DFT results

DFT (r2SCAN) gives Rb$_2$NaMoF$_6$ in Fm$\bar{3}$m a formation energy from the elements of -2.95 eV/atom.

DFT-PBE predicts that Tl$_2$PtF$_6$ in P$\bar{3}$m1 has a mean atomic volume of 18.1 Å³/atom.